Computed values

monoclinic Mg$_6$Pd$_8$SbAs (P2/m) / OFR2 / electronic DOS in a window of about ±0.4 eV centered on the Fermi energy: 0.343 states/eV per atom
monoclinic LaCoNiGa$_5$ (C2/m) / PBEsol / electronic DOS in a window of about ±0.4 eV centered on the Fermi energy: 0.411 states/eV per atom / highest zone-center phonon frequency of the computed cell: 344.9 cm^-1 / configurational energy (Imm2 ordering taken as zero): -1.995 meV atom⁻¹
monoclinic VFe$_5$S$_8$ (Pm), external pressure of 10 GPa / PBEsol / electronic DOS in a window of about ±0.4 eV centered on the Fermi energy: 0.649 states/eV per atom
Sc2HfZr3Zn6 (I4mm), -2% biaxial strain in the (001) plane / PBEsol / electronic DOS in a window of about ±0.4 eV centered on the Fermi energy: 0.759 states/eV per atom / E(ε) − E(0): 2.620 meV atom⁻¹ / average of the two in-plane principal stresses (tension taken as positive): -1.183 GPa
hexagonal CrAu$_3$ (P6$_3$/mmc), up-down-up-down spin configuration / optB86b-vdW / electronic DOS in a window of about ±0.4 eV centered on the Fermi energy: 0.561 states/eV per atom / largest single-site spin moment (m$_{max}$): 3.719 Bohr magnetons / magnetic energy difference ΔE vs. the FM-start calculation: -1.401 meV per Cr atom
monoclinic Ba$_4$Sn$_3$Ge$_9$ (Cm), uniaxially strained by -1.6% along [001] / r2SCAN / electronic DOS in a window of about ±0.4 eV centered on the Fermi energy: 0.386 states/eV per atom / E(ε) − E(0): 1.362 meV atom⁻¹ / uniaxial stress (tension positive): -1.063 GPa
rhombohedral Al$_7$P$_2$As$_3$Bi$_2$ (R3m), +1.6% isotropic strain within the (0001) plane / PBEsol / electronic DOS in a window of about ±0.4 eV centered on the Fermi energy: 0.082 states/eV per atom / E(ε) − E(0): 4.890 meV atom⁻¹ / average of the two in-plane principal stresses (tension taken as positive): 1.993 GPa
hexagonal NaLaNiCuAs$_2$ (P$\bar{6}$m2), -0.8% isotropic strain within the (0001) plane / HSE06 / electronic DOS in a window of about ±0.4 eV centered on the Fermi energy: 0.267 states/eV per atom / E(ε) − E(0): 1.636 meV atom⁻¹ / average of the two in-plane principal stresses (tension taken as positive): -1.631 GPa